compound & symmetry & method & result \\
\hline
CaMg$_{2}$Cu$_{2}$Si$_{2}$ & R$\bar{3}$m & r2SCAN meta-GGA & average net Bader charge per Ca atom 1.41 e; average net Bader charge per Mg atom 1.55 e; average net Bader charge per Cu atom -0.69 e; average net Bader charge per Si atom -1.57 e \\
CrFe$_{2}$CoP$_{2}$ & Pmc2$_{1}$ & r2SCAN meta-GGA & average net Bader charge per Cr atom 0.98 e; average net Bader charge per Fe atom 0.41 e; average net Bader charge per Co atom -0.02 e; average net Bader charge per P atom -0.89 e \\
RhZn2Al & I-4m2 & r2SCAN meta-GGA & average net Bader charge per Rh atom -1.53 e; average net Bader charge per Zn atom -0.01 e; average net Bader charge per Al atom 1.56 e \\
Y4RhBi & P21/m & r2SCAN meta-GGA & average net Bader charge per Y atom 1.21 e; average net Bader charge per Rh atom -2.90 e; average net Bader charge per Bi atom -1.96 e \\
NOF & P212121 & r2SCAN+rVV10 & average net Bader charge per N atom 0.86 e; average net Bader charge per O atom -0.37 e; average net Bader charge per F atom -0.50 e \\
KRh$_{2}$In$_{9}$ & P6/mmm & r2SCAN meta-GGA & average net Bader charge per K atom 0.78 e; average net Bader charge per Rh atom -1.01 e; average net Bader charge per In atom 0.14 e \\
Eu$_{4}$Re$_{6}$O$_{19}$ & I23 & r2SCAN meta-GGA & average net Bader charge per Eu atom 1.95 e; average net Bader charge per Re atom 2.38 e; average net Bader charge per O atom -1.16 e \\
Ag2AuAl & C2/m & r2SCAN meta-GGA & average net Bader charge per Ag atom -0.23 e; average net Bader charge per Au atom -1.04 e; average net Bader charge per Al atom 1.50 e \\